Calculated properties

Formula  Functional  Remark  E_m of the substitutional Ta–Cu vacancy pair along [1-10] [eV]  E_m of the substitutional Ta–Cu vacancy pair along [11-2] [eV]
diffusive transport of tantalum along the Σ3[1-10](111) symmetric tilt GB in copper (fcc)  r²SCAN  this method missed its lab check  0.75  0.75